When ordered Hf0.5Zr0.5IrCoIn in P-4m2, No. 115 ((001) plane strained biaxially by -1.6%) is calculated with LDA, the D(E) averaged from about 0.2 eV below to about 0.2 eV above EF is 0.617 states/eV per atom, the spin polarisation in the vicinity of the Fermi level is 9.25 % and the maximum site-projected spin moment is 0.564 μ_B.
When C3H8ClNO4 in P21/c, No. 14 is calculated with r²SCAN+D3(BJ)-ATM (remark: doubtful), the hole effective mass mh* harmonically averaged over directions is 5.413 m0.
When ordered Zn0.2Mg0.8Se0.2Te0.8 in Imm2, No. 44 is calculated with r2SCAN, the me* is 0.21 m0.
We ran LDA on NaFeH3 in P63/mmc, No. 194 (ferromagnetic alignment) (remark: doubtful: the result may have an error that comes from the set-up or the analysis) and found that its maximum site-projected spin moment is 1.249 μ_B.
When ordered Mg0.25Hg0.75S in R3m, No. 160 (+2.4% biaxial strain in (0001), no Poisson relaxation) is calculated with evGW0@r²SCAN, the calculated smallest direct gap is 0.698 eV.
When Pb2CdS2Se in Imm2, No. 44 (+2.25% shear deformation between [001] and [100]) is calculated with DD-r²SCANH+SOC, the calculated smallest direct gap is 1.074 eV.
When AgNa2VSe4 in I-42m, No. 121 (constrained to the KNa2VSe4 lattice) is calculated with PBEsol, the me* is 0.42 m0.
When Pb2SeBr2 in R-3m, No. 166 is calculated with r²SCAN+rVV10, the cell length a is 4.368 Å, the unit-cell parameter c is 29.65 Å, the volumetric mass density is 6.643 g cm⁻³, the average nearest-neighbor distance is 3.048 Å, the minimum first-shell distance around Se is 3.087 Å and the longest Se bond length in the first coordination shell is 3.087 Å.
When ordered BaCaZnAs0.5P0.5Bi in Cm, No. 8 (pressure: 3 GPa) is calculated with HSE06, the longest Bi bond length in the first coordination shell is 2.740 Å and the volumetric strain is -6.161 %.
When Si2H2Cl4 in P21/c, No. 14 (uniaxial [001] strain of +1.5%) is calculated with MS-PBEl (remark: doubtful), the me* is 2.03 m0.
When LiCuZnHfS4 in P222, No. 16 is calculated with r2SCAN, the me* is 0.52 m0.
When Ca6HfS8 in Fm-3m, No. 225 (uniaxial [111] strain of -3%) is calculated with r2SCAN, the calculated bandgap energy is 2.52 eV.
When Ag2SbGaTe4 in Aem2, No. 39 is calculated with r2SCAN, the volumetric mass density is 5.603 g cm⁻³, the average nearest-neighbor distance is 2.705 Å, the cell length a is 9.019 Å, the cell length b is 9.345 Å and the unit-cell parameter c is 12.90 Å.
When CrCo7 in P4/mmm (-1.5% biaxial strain in the (001) plane) is calculated with PBEsol (remark: doubtful), the relative change in the (001) interplanar spacing is 1.678 %.
We ran r2SCAN on In5GaP4Sb2 in Pmm2 (-0.8% biaxial strain in the (010) plane) and found that its volume per atom is 27.3 Å³ per atom.
We ran HSE06+D3(BJ) on C8H7BrO2 in P-1, No. 2 ((001) plane strained biaxially by +2%) (remark: doubtful) and found that its hole effective mass mh* harmonically averaged over directions is 3.688 m0.